DFT results

DFT-PBEsol predicts that the (11-20) face of CoAg [R-3m] (thickness t = 5.3 Å) has a total magnetic moment per atom of 0.89 μ_B/atom.

BLYP gives TaTiO4 [Cmmm] a total magnetic moment per atom of 0.11 μ_B/atom.

r²SCAN+rVV10 predicts that a freestanding sheet of Ni2Cl3Br [C2/m] (1-layer-thick film) has a total magnetic moment per atom of 0.67 μ_B/atom.

DFT-r2SCAN predicts that CuAl2-type FeGe2 (remark: not the ground state) has a total magnetic moment per atom of 0.49 μ_B/atom.

DFT-HSE06 gives the (001) face of trirutile CoTa2O6 (thickness t = 4.5 Å) a total magnetic moment per atom of 0.33 μ_B/atom.

As measured, Ni (fcc, Fm-3m) has a saturation moment per atom of 0.6 μB. DFT-PBE gives hexagonal close-packed Ni a total magnetic moment per atom of 0.61 μ_B/atom.

DFT-PBEsol gives a (001)-oriented film of MnP (ca. 9 Å thick) a total magnetic moment per atom of 0.91 μ_B/atom.

DFT-PBEsol gives the (110) face of Heusler VCo2Sn (thickness t = 4.3 Å) a total magnetic moment per atom of 0.06 μ_B/atom.

DFT-PBE gives CrSi [P6_3/mmc] a total magnetic moment per atom of 0.94 μ_B/atom.

PW91 predicts that the (001) face of fcc Co (thickness t = 8.8 Å) has a total magnetic moment per atom of 1.72 μ_B/atom.

DFT-r2SCAN gives YFeNiPt3 [P-6m2] a total magnetic moment per atom of 0.63 μ_B/atom.

DFT-PBEsol predicts that the (111) face of Fe3Ge [Pm-3m] (thickness t = 6.2 Å) has a total magnetic moment per atom of 1.68 μ_B/atom.